Computed values

Crystal, Symmetry, Case, Theory, Defect formation energy [eV]
Ni3CuAl2, P4/mmm, "neutral Ni-on-Cu antisite defect, 24-atom cell, from the pure elements", SCAN+rVV10, 0.21